First-principles data

r²SCAN predicts that GaAl₂In₂Sc₂N₇ (Cm) (remark: doubtful: the cell and its end members may not have kept one structure) has an enthalpy of mixing ΔH_mix from the Cm end members Sc₂In₂Ga₃N₇ and Sc₂In₂Al₃N₇ of 2.113 meV per atom.
GGA-PBEsol predicts that Ga₂AlIn₂Sc₂N₇ (Cm) (remark: doubtful: the cell and its end members may not have kept one structure) has an enthalpy of mixing ΔH_mix from the Cm end members Sc₂In₂Ga₃N₇ and Sc₂In₂Al₃N₇ of 2.261 meV per atom.